First-principles data

[r²SCAN with HSE06's shift] amorphous Si95Al5 oxide (remark: a learned potential made the glass): calculated Tauc band gap = 7.57 eV, n(633 nm) = 1.469
[r²SCAN with HSE06's shift] amorphous Sb28Te44Se28 (remark: a learned potential made the glass; this method failed a lab check: Tauc gap, between like materials): calculated Tauc band gap = 0.712 eV
[r²SCAN with HSE06's shift] amorphous La50Ta24Hf21Zr5 oxide (remark: a learned potential made the glass): calculated Tauc band gap = 5.25 eV, n(633 nm) = 2.052
[r²SCAN with HSE06's shift] amorphous zinc germanium hafnium tin oxide (Zn₀.₅₉Ge₀.₂₁Hf₀.₁₄Sn₀.₀₆O₁.₄₁) (remark: a learned potential made the glass): n(633 nm) = 1.955